Computed values

With r²SCAN ΔSCF on r²SCAN+rVV10 geometries, we obtain for a surface Ge atom (bonded to 3 Ge, and to Hf of the adsorbate; 0.2 Å above the adsorbate-free surface's top heavy atom) beside the adsorbed product of the step Ge-H* + Hf(NEtMe)4 → Ge-Hf(NEtMe)3* + HNEtMe on dimerized Ge(100) (2×1) with a monolayer of H, one on each dimer atom (coverage = 0.78/nm2) (remark: its lab check passed, but had no case like this; a 3p hole stands in for the 3d one; the product may have lower forms) a Ge 3d5/2 binding energy (referenced to the vacuum level of the adsorbate-free surface, calibrated to one measured line) of 33.28 eV, a germanium 3d5/2 core-electron binding energy shift (ΔCEBE) from the same level in the substrate of -0.38 eV, an initial-state Ge 3d5/2 chemical shift referenced to the substrate signal of -0.44 eV and a Ge 3d5/2 core-level shift from the substrate line (final-state part only) of 0.06 eV.